When Ta2Si (I4/mcm) is measured, a = 6.157, c = 5.04 Å (CuAl2 type). When ditantalum silicide in I4/mcm, #140 is calculated with r²SCAN, the lattice constant a is 6.167 Å and the lattice constant c is 5.051 Å.
When PdNiAu2Sn6 in P21/c is calculated with PBEsol, the bulk modulus is 78 GPa.
We ran PBEsol on a TlCdSb(010) slab in Pnma, #62 (4.9-Å-thick slab) and found that its electron affinity is 3.76 eV.
We ran r2SCAN+rVV10 on Ti substituting for Si in 1T-SiTe2 in P-3m1 (1 in 9) and found that its lattice constant a is 3.799 Å, its lattice constant c is 6.792 Å, its mean distance from the doped site to its 6 nearest neighbours is 2.757 Å and its change in volume per atom is 0.827 %.